compound & case & method & remark & result \\
\hline
SiCl$_{3}$CH$_{2}$CHCH$_{2}$(ads) → CH$_{2}$CHCH$_{2}$(ads) + SiCl$_{3}$(ads) on CoSi$_{2}$(111) with Si termination & - & harmonic transition-state theory on RPBE//rev-vdW-DF2 & - & log10 of the backward rate constant in s⁻¹ (300 °C, per site at unit coverages) -5.1; log10 of the reaction probability per collision from the gas (300 °C) -24.8 \\
reaction Al(acac)(CH3)2* → Al(acac)(CH3)* + CH3* on Al/Ir-terminated IrAl(110) & acac: acetylacetonate & harmonic transition-state theory on optB88-vdW//rev-vdW-DF2 & the same calculation in rev-vdW-DF2 missed its lab check on barriers & log10 of the backward rate constant in s⁻¹ (300 °C, per site at unit coverages) 4.1; log10 of the reaction probability per collision from the gas (300 °C) 0.0 \\
reaction HCl* + O* → OH* + Cl* on Ni/Si-terminated NiSi(111) precovered with 10.4 O per nm² & periodic surface cell of 1.16 square nanometres & harmonic transition-state theory on rev-vdW-DF2 & this method missed its lab check on clean surfaces' barriers; the surface itself rearranges; the layer rearranges into a lower form than its reference; an adsorbed state may be short-lived; the layer has a lower arrangement that the search missed; the layer rearranges into a higher form than its reference, and a lower one may exist; the search may have missed a lower arrangement of the layer; may include a further rebuilding of the surface & log10 of the backward rate constant in s⁻¹ (300 °C, per site at unit coverages) 7.8 \\
surface reaction H$_{2}$O_ads + I_ads → HI_ads + OH_ads on Si-terminated TaSi$_{2}$(10$\bar{1}$2) & - & harmonic transition-state theory on optB88-vdW//rev-vdW-DF2 & the same calculation in rev-vdW-DF2 missed its lab check on barriers & log10 of the backward rate constant in s⁻¹ (300 °C, per site at unit coverages) 9.9 \\
scission of surface-bound SiH$_{3}$OH into surface-bound SiH$_{3}$ and OH on Ru(10$\bar{1}$5) & - & harmonic transition-state theory on optB88-vdW//rev-vdW-DF2 & the same calculation in rev-vdW-DF2 missed its lab check on barriers; it probably has a faster way to split; only an estimate, as no saddle converged; a reactant or product has no intact minimum & log10 of the backward rate constant in s⁻¹ (300 °C, per site at unit coverages) 3.0 \\
the reaction MoO2(HBr)N* → MoO2N* + HBr* on Mo/N-terminated β-Mo2N(001) & - & harmonic transition-state theory on r2SCAN+rVV10//rev-vdW-DF2 & the same calculation in rev-vdW-DF2 missed its lab check on barriers; only an estimate, as no saddle converged; a reactant or product has no intact minimum & log10 of the backward rate constant in s⁻¹ (300 °C, per site at unit coverages) 11.7 \\
reaction Al(N(CH3)3)* → Al* + N(CH3)3* on Rh(111) precovered with 9.9 AlCl per nm² & periodic surface cell of 1.01 square nanometres & harmonic transition-state theory on rev-vdW-DF2 & this method missed its lab check on clean surfaces' barriers; the layer rearranges into a higher form than its reference, and a lower one may exist; the saddle has no imaginary mode on a rigid slab; the surface itself rearranges; may be too fast, as any rise to the separated fragments isn't counted & log10 of the backward rate constant in s⁻¹ (300 °C, per site at unit coverages) 1.8 \\
the reaction MoO2Br2* + Si* → MoO2Br* + SiBr* on Si-terminated tetragonal MoSi2(112) & - & harmonic transition-state theory on RPBE//rev-vdW-DF2 & the surface itself rearranges & log10 of the backward rate constant in s⁻¹ (300 °C, per site at unit coverages) -3.6 \\
SiBr$_{4}$_ads → SiBr$_{3}$_ads + Br_ads on silicon-terminated Mo$_{3}$Si(110) & - & harmonic transition-state theory on RPBE//rev-vdW-DF2 & DFT didn't follow the whole path & log10 of the backward rate constant in s⁻¹ (300 °C, per site at unit coverages) -1.2; log10 of the reaction probability per collision from the gas (300 °C) -9.7 \\
reaction Al(CH3CH(CH2)CH3)3Cl* + ScCp2* → Sc(CH3CH(CH2)CH3)Cp2* + Al(CH3CH(CH2)CH3)2Cl* on Al/Sc-terminated Al3Sc(111) & - & harmonic transition-state theory on r2SCAN+rVV10//rev-vdW-DF2 & the same calculation in rev-vdW-DF2 missed its lab check on barriers; a pose with a barely broken bond is lower & log10 of the backward rate constant in s⁻¹ (300 °C, per site at unit coverages) -2.3 \\
MoOCl$_{4}$(ads) → MoOCl$_{3}$(ads) + Cl(ads) on Mo(110) at an O precoverage of 5.3 nm⁻² & periodic surface cell of 1.12 square nanometres & harmonic transition-state theory on rev-vdW-DF2 & this method missed its lab check on clean surfaces' barriers; it may split as it lands; the layer rearranges into a higher form than its reference, and a lower one may exist & log10 of the backward rate constant in s⁻¹ (300 °C, per site at unit coverages) 5.4 \\
SiCl$_{2}$(CH$_{3}$)$_{2}$* → SiCl(CH$_{3}$)$_{2}$* + Cl* on W(110) & - & harmonic transition-state theory on RPBE//rev-vdW-DF2 & - & log10 of the backward rate constant in s⁻¹ (300 °C, per site at unit coverages) -5.9; log10 of the reaction probability per collision from the gas (300 °C) -13.2 \\